First-principles data

Within SOGGA, the (010) surface of La3Pd2Sn4 (space group C2/m) (9.4 Å film) is found to have an electronic density of states near the Fermi level (within about 0.2 eV) of 0.688 states/eV per atom.

Within PET-OMat-S+D3(BJ) (machine-learned potential), Cs2NiBi2 (space group Cmcm) is found to have a V/N of 38.1 Å³ per atom.

Tellurium replacing antimony (Te_Sb) (next to 3 Ga and 1 In) in InGa7P6Sb2 (space group Pm) (1 out of 4) was studied in PBEsol (remark: doubtful), where its substitution energy equals 0.19 eV.

A neutral cobalt vacancy (V_Co) (next to 6 Co, 2 Ru and 4 Ta) in Ta2Ru3Co3 (space group P4mm) (32-atom simulation cell) was studied in PBEsol, where its electronic density of states near the Fermi level (within about 0.4 eV) equals 1.141 states/eV per atom.

Within PBEsol, the (001) surface of CoRuP2 (space group P21/m) (11.5 Å film) (remark: doubtful) is found to have an electronic density of states near the Fermi level (within about 0.2 eV) of 0.534 states/eV per atom.

Within PBEsol, neutral silver on the gold site (Ag_Au) in AuAg2 (space group I4/mmm) (Au-rich case, periodic cell with 27 atoms) is found to have an E_form of 0.14 eV.

Within r2SCAN, Zr2TiC (space group P-6m2) is found to have an a-axis length of 3.182 Å and a unit cell dimension c of 15.72 Å.

Within HSE06, zinc replacing indium (Zn_In) in Hf4In2BN (space group P-3m1) (1 out of 8) is found to have an electronic density of states near the Fermi level (within about 0.4 eV) of 0.306 states/eV per atom.

Within LDA, the (100) surface of Pt2NiZn (space group I4/mmm) (9.7 Å film) (remark: doubtful: it includes the strain energy of another functional's geometry) is found to have a surface energy σ of 2.27 J m-2.

Within PET-OMAD-S (machine-learned potential), Al2TeSe4 (space group I4/m) is found to have an incompressibility of 24 GPa.

Within vdW-DF3-opt1, Zr2TaAu2 (space group I4/mmm) is found to have an electronic density of states near the Fermi level (within about 0.4 eV) of 0.924 states/eV per atom.

Within MS-PBEl, SrMgAuAg (space group R3m) is found to have an electronic density of states near the Fermi level (within about 0.4 eV) of 0.427 states/eV per atom.